polar orthorhombic (Pca21) HfO2 with uncompensated vacancies on 3.12% of the O sites, stress-free, Hf32O62 cell, uniform polarization reversal with oxygen crossing the cation planes, through Pbcm by r²SCAN (remark: not checked against measurements) -> switching barrier 163.2 meV per formula unit, energy of the reversed state relative to the start, with the dopants left in place 0.0 meV per formula unit, spontaneous polarization (half the charge switched along c) 68.3 μC/cm²